alpha-NaFeO2-type InNaO<sub>2</sub> was studied in MACE-MPA-0 (machine-learned potential), where its formation energy per atom equals -1.78 eV per atom.

NiSc<sub>3</sub>Si<sub>3</sub> (space group C2/m) (biaxial ε<sub>∥</sub> = -3%, (001) plane) was studied in BLYP, where its atomic volume equals 16.9 A^3/atom.

ordered Sn<sub>0.5</sub>Ge<sub>2.5</sub>C (space group P3m1) was studied in LDA, where its atomic volume equals 19.1 A^3/atom.

ordered InSb<sub>0.5</sub>As<sub>0.5</sub> (space group P3m1) was studied in PBE+D3(BJ) (remark: without LO-TO splitting), where its maximum zone-center phonon frequency (no LO-TO splitting) equals 203 cm-1.

CdZnGeO4 (space group Imma) was studied in r2SCAN (remark: doubtful: it includes the strain energy of another functional's geometry), where its formation energy per atom equals -1.58 eV per atom.

CoGe<sub>3</sub> (space group P4<sub>2</sub>/mnm) was studied in PET-OMat-S (machine-learned potential), where its atomic volume equals 17.3 A^3/atom.

AlB<sub>2</sub>N<sub>3</sub> (space group Cmcm) (under 4 GPa) was studied in rev-vdW-DF2, where its unit-cell edge length a equals 2.664 angstrom, its lattice parameter b equals 14.34 angstrom, its c-axis length equals 6.035 angstrom, its theoretical density equals 2.612 g/cm^3, its nearest-neighbor distance averaged over all atoms equals 1.485 angstrom and its minimum distance from Al to its nearest neighbors equals 1.717 angstrom.

Within PBE, Al<sub>3</sub>InP<sub>2</sub>As<sub>2</sub> (space group R3m) (biaxial ε<sub>∥</sub> = -0.75%, (0001) plane) is found to have a hole effective mass m<sub>h</sub>* harmonically averaged over directions of 0.279 m_e.

Ti<sub>2</sub>SnBaO<sub>6</sub> (space group I4mm) was studied in PBE (remark: doubtful), where its CBM effective mass equals 1.09 m_e.

Within PET-OMAD-S (machine-learned potential), rocksalt MgS is found to have a K<sub>0</sub> of 71 GPa. As measured, it has a bulk modulus of 78.9 GPa.

Within PET-OMat-S (machine-learned potential), Al<sub>4</sub>Ba (space group I4/mmm) (under 2 GPa) is found to have an atomic volume of 22.9 A^3/atom.

Ni<sub>2</sub>CoPt<sub>3</sub>Fe<sub>2</sub> (space group Pmm2) was studied in PBE, where its calculated E<sub>gap</sub> equals 0.00 eV.